First-principles data

With r2SCAN+rVV10//rev-vdW-DF2, we obtain for NO/NiAl(100) adlayer system with Al termination (cell cross-section 1.0 nm^2) (remark: not checked against measurements; at best metastable in rev-vdW-DF2; may be too high, as it was run without spin) an average binding energy per adsorbate at 4.0 per nm², with negative meaning bound of -3.99 eV and an average binding energy per adsorbate at 8.0 per nm², with negative meaning bound of -4.00 eV.